Calculated properties

We ran r²SCAN on LiBiF$_{6}$ (R$\bar{3}$) and found that its static dielectric constant κ is 5.8.